* DyZnAsO [P4/nmm]: r²SCAN E_f -2.06 eV per atom